low-density amorphous InGaZnO4 (5.53 g/cm³), Ga atom (neighbours O at 1.82, 1.84, 1.85 and 1.99 Å; nearest metal Zn at 3.13 Å; 2.27 Å from the defect) at an O vacancy (charge +2; the missing O was bonded to 1 Ga and 2 Zn; nearest metals Zn at 2.2 Å, Ga at 2.3 Å, Zn at 2.5 Å, Zn at 3.1 Å and Ga at 3.7 Å); r²SCAN (remark: not checked against measurements; a learned potential made the glass; without the cell's charged background, about 0.2 eV higher per unit of positive charge; with the core hole its sign may differ); ΔE_B(Ga 1s, initial state) with respect to the pristine-film Ga average: 0.07 eV; initial-state gallium 1s core-electron binding energy minus that of the same atom without the defect: 0.74 eV